tetragonal NaPbPdF₆ in No. 102 was studied in r²SCAN, where its E_VBM − E_VBM(opposite spin) equals 0.64 eV and its energy of the other spin channel's band edge above the conduction band minimum equals 0.57 eV.

Within r²SCAN, Fr3YbF6 in R-3m is found to have an E_VBM − E_VBM(opposite spin) of 0.96 eV and an energy of the other spin channel's band edge above the conduction band minimum of 2.88 eV.

hexagonal TlNiF3 in P63/mmc was studied in r2SCAN+U, where its E_VBM − E_VBM(opposite spin) equals 0.03 eV and its energy of the other spin channel's band edge above the conduction band minimum equals 0.04 eV.

Within r²SCAN, monoclinic CeCuSe₂ in No. 14 is found to have an E_VBM − E_VBM(opposite spin) of 0.49 eV and an energy of the other spin channel's band edge above the conduction band minimum of 0.17 eV.

Within r2SCAN+U, monoclinic Sc₂V₂O₇ in No. 12 is found to have an E_VBM − E_VBM(opposite spin) of 2.62 eV and an energy of the other spin channel's band edge above the conduction band minimum of 1.23 eV.

Within r2SCAN+U, rhombohedral FeV₆Sb₃O₂₄ in No. 146 is found to have an E_VBM − E_VBM(opposite spin) of 0.01 eV and an energy of the other spin channel's band edge above the conduction band minimum of 0.35 eV.

trigonal LiMgCrF₆ in No. 163 was studied in r2SCAN+U, where its E_VBM − E_VBM(opposite spin) equals 2.03 eV and its energy of the other spin channel's band edge above the conduction band minimum equals 0.79 eV.

Ga-1212 Sr₂EuCu₂GaO₇ was studied in r2SCAN+U, where its E_VBM − E_VBM(opposite spin) equals 0.08 eV and its energy of the other spin channel's band edge above the conduction band minimum equals 0.62 eV.

Na3MnF7 in Cm was studied in r2SCAN+U, where its E_VBM − E_VBM(opposite spin) equals 0.01 eV and its energy of the other spin channel's band edge above the conduction band minimum equals 0.86 eV.

Within r2SCAN+U, K2CaNpF8 in I-4m2 is found to have an E_VBM − E_VBM(opposite spin) of 1.85 eV and an energy of the other spin channel's band edge above the conduction band minimum of 1.01 eV.

monoclinic NaMgPdCl₆ in No. 15 was studied in r²SCAN, where its E_VBM − E_VBM(opposite spin) equals 1.00 eV and its energy of the other spin channel's band edge above the conduction band minimum equals 0.36 eV.

cubic CaCu₃Ga₂Ru₂O₁₂ in No. 201 was studied in r2SCAN+U, where its E_VBM − E_VBM(opposite spin) equals 0.40 eV and its energy of the other spin channel's band edge above the conduction band minimum equals 0.91 eV.